Calculated properties

A surface Al atom (bonded to 3 O, and to F of the adsorbate; 0.3 Å above the adsorbate-free surface's top heavy atom) beside intact adsorbed SiF4 on pristine α-Al2O3(0001) (coverage 0.73 per nm²) was studied in r2SCAN+rVV10 (remark: partly dissociated, with a bond stretched by over 18%; a bond of the surface opens), where its shortest bond length Al-O equals 1.71 Å, its longest bond length Al-O equals 1.72 Å and its bond length Al-F (to the adsorbate) equals 1.84 Å.